{"compound": "tantalum molybdenum nitride TaMoN2", "space_group": "P-6m2, #187", "method": "PET-OMat-S (machine-learned potential)", "remark": "without LO-TO splitting", "ω_max(Γ) [1/cm]": 603}
{"compound": "tungsten molybdenum oxide WMoO4", "space_group": "P-6m2, #187", "method": "LDA", "me* [mₑ]": 0.65}
{"compound": "W2MoSi6", "space_group": "C222", "system": "+3% biaxial strain in the (001) plane, other dimensions held", "method": "HSE06", "calculated energy gap [eV]": 0.3}
{"compound": "NbS2Se2Ta", "system": "atomically thin sheet", "method": "r2SCAN", "work function [eV]": 5.0}
{"compound": "SeSn2Te", "space_group": "C2/m, #12", "method": "rev-vdW-DF2", "formation enthalpy [eV atom⁻¹]": -0.4}
{"compound": "hafnium niobium oxide HfNbO4", "space_group": "P-4m2, #115", "method": "MACE-MPA-0 (machine-learned potential)", "remark": "without LO-TO splitting", "ω_max(Γ) [1/cm]": 603}
{"compound": "KF", "space_group": "Fm-3m", "method": "PBE", "remark": "doubtful", "orientationally averaged effective hole mass (harmonic average) [mₑ]": 2.971}
{"compound": "tantalum aluminum antimonide Ta6AlSb", "space_group": "Pm-3, #200", "method": "rSCAN", "DOS within ~0.2 eV of EF [states/eV per atom]": 1.104}
{"compound": "tantalum molybdenum sulfide Ta3MoS6", "space_group": "R3, #146", "method": "PET-OMAD-S (machine-learned potential)", "lowest optical phonon frequency at Γ (imaginary shown as negative) [1/cm]": 106.6}
{"compound": "CPbSnV", "space_group": "P3m1, #156", "method": "PBEsol", "mean atomic volume [Å³ per atom]": 20}
{"compound": "GePd2Pt2Si3", "space_group": "Pm, #6", "system": "under uniaxial strain of +1.5% in the [001] direction", "method": "PBEsol", "DOS within ~0.4 eV of EF [states/eV per atom]": 0.268, "elastic strain energy [meV per atom]": 1.677, "uniaxial stress (tension positive) [GPa]": 2.391}
{"compound": "AsCaClSr", "space_group": "Pmmm, #47", "method": "PET-OMat-S (machine-learned potential)", "mean atomic volume [Å³ per atom]": 29}